Simulation summary

Formula & Space group & Theory & V/N [Å³/atom] \\
\hline
RbAlSe$_{2}$ & Ama2, orthorhombic & PBEsol & 35 \\
Y$_{3}$ScGe$_{8}$ & C222, orthorhombic & MACE-MPA-0 (machine-learned potential) & 21 \\
RuIr$_{3}$ & Pm$\bar{3}$m, cubic & PBEsol & 14 \\
NaH2I & P21/m & LDA & 21 \\
ScAg$_{2}$Zn & Cmcm, orthorhombic & PBEsol & 17 \\
Ta$_{3}$W$_{2}$C$_{5}$ & Immm, orthorhombic & PET-OMAD-S (machine-learned potential) & 11 \\
Ca$_{4}$Fe$_{4}$P$_{4}$CN$_{3}$ & I4mm, tetragonal & PBEsol & 13 \\
HfPd2Cu & P4/mmm & PET-OMat-S (machine-learned potential) & 16 \\
CuAg & Pmma, orthorhombic & EAM (force field) & 15 \\
Cd6SSe5 & P31m & r2SCAN & 28 \\
ThOI$_{2}$ & R3m, rhombohedral & r2SCAN+D3(BJ) & 29 \\
Co8Al3B & P422 & MACE-MPA-0 (machine-learned potential) & 11 \\
LaScO$_{2}$S & Cmcm, orthorhombic & HSE06 & 17 \\
TaNb$_{3}$Cr$_{4}$B$_{8}$ & Cm, monoclinic & r2SCAN & 10 \\
Cu$_{2}$NiPd$_{4}$ & C2/m, monoclinic & PBEsol & 13 \\
PuOF & P4/nmm & PBEsol+U & 15 \\